Calculated properties

crystal & system & theory & quadrupole coupling eQVzz/h of ²⁵Mg [MHz] & net spin on the atom (in its Voronoi cell) [electrons] \\
\hline
B1 MgO & complex of O-site N and O-site N, charge -1, spin 1/2, about D2h symmetry, nucleus: Mg with 2 N at 2.09 to 2.10 Å and 4 O at 2.11 to 2.16 Å, 2.09 Å from the atom with the most spin, mean of 2 alike & r²SCAN on HSE06 geometries & 7.47 & 0.002 \\